compound, case, method, remark, result
O3 adsorbed on a bare TiSi2 (C54) (001) slab, "coverage 0.64 per nm², reacted: split into 3 × O (on Si and Ti), 2 O-O bonds opened", r2SCAN+rVV10, "may include a relaxation of the slab itself; the thin slab distorts; the surface is metastable, as it has a lower form", "min. d(O–Ti), adsorbate O to surface Ti 1.86 Å; min. d(O–Si), adsorbate O to surface Si 1.61 Å"
dicobalt hexacarbonyl tert-butylacetylene adsorbed on bare TiN(100), "non-dissociative adsorption, θ = 0.56 nm⁻²", rev-vdW-DF2, "partly dissociated, with a bond stretched by over 18%", "min. d(O–Ti), adsorbate O to surface Ti 2.25 Å"